First-principles data

With HSE06 on r2SCAN geometries, we obtain for an O atom (bonded to 2 Ga and 1 Zn at 1.81 to 1.98 Å) in low-density a-InGaZnO4 model with ρ = 4.75 g·cm⁻³ (quenched sample no. 4, free of defects) (remark: such values missed their lab check; a learned potential made the glass) a NQCC C_Q for ¹⁷O of 4.44 MHz.